formula; symmetry; system; method; result
NiCo₂Ti; P4/mmm; -; r2SCAN meta-GGA; "ρ_calc 8.06 g/cm³; decomposition energy ΔEd (compound minus competing phases) 22 meV per atom; cohesive energy (E_coh) 4.97 eV per atom; electronic density of states at the Fermi level N(EF) 0.53 per eV per atom"
Ba2HfO4; I4/mmm; element: O, temperature: 1200, vacancies: 2; PET-MAD corrected by r2SCAN+U, by classical dynamics; "log10 of the O tracer diffusion coefficient (or its upper bound) at 1200 K with 2% O vacancies, from MD with a DFT-corrected potential -8.19 cm²/s; log₁₀ σ_O (ionic, 1200 K, 2% of O sites vacant, value or upper limit) -2.63 log₁₀ of S/cm; Arrhenius barrier E_act for O diffusion at a vacancy fraction of 2% on O sites, by MD with a DFT-corrected force field 1.02 eV"
V₃NbO₁₀ (001); Pmn2₁; -; r2SCAN meta-GGA; E_surf 0.49 J/m²
Y₄CaN₄; I4/m; dilute O impurity; r2SCAN meta-GGA; "N-site substitutional solution enthalpy of O -6.81 eV; solution energy of O on the N site at saturation 0.13 eV; misfit volume of substitutional oxygen on the nitrogen sublattice -1.9 Å^3"
AuThH (011); Cmcm; -; r2SCAN meta-GGA; E_surf 1.31 J/m²
eringaite (Sc₂Ca₃Si₃O₁₂); -; (110) slab; r2SCAN meta-GGA; E_surf 1.73 J/m²
AuPd₂₄Er₄Na₃O₃₂; Im-3; -; r2SCAN meta-GGA; volume per atom 11.9 Å³/atom
PoS2; P-3m1; -; rev-vdW-DF2; formation energy per atom -0.08 eV per atom